Simulation summary

With PBE0, we obtain for a Va_{Al}-Va_{O} pair in rhombohedral perovskite AlLaO3 (remark: the host may rearrange around v_Al–v_O(+2); the host may rearrange around v_Al–v_O(+1); a level of v_Al–v_O may be missing) a transition level ε(2+/+) measured from the VBM of 1.33 eV.